Calculated properties

At the r2SCAN+rVV10//rev-vdW-DF2 level, Al/Ir-terminated IrAl(110) with adsorbed AlH$_{2}$F (remark: the same calculation in rev-vdW-DF2 missed its lab check on binding energies; a bond is so stretched that an adsorbate may be little more than its pieces) shows a Gibbs adsorption energy within the harmonic approximation at 200 °C and 10 Pa of -2.91 eV, a Gibbs adsorption energy within the harmonic approximation at 300 °C and 10 Pa of -2.66 eV and a Gibbs adsorption energy within the harmonic approximation at 400 °C and 10 Pa of -2.42 eV.
At the optB88-vdW//rev-vdW-DF2 level, AlF adsorbed on Al/Ni-terminated NiAl(110) (remark: the same calculation in rev-vdW-DF2 missed its lab check on binding energies) shows a Gibbs adsorption energy within the harmonic approximation at 200 °C and 10 Pa of -0.92 eV, a Gibbs adsorption energy within the harmonic approximation at 300 °C and 10 Pa of -0.69 eV and a Gibbs adsorption energy within the harmonic approximation at 400 °C and 10 Pa of -0.46 eV.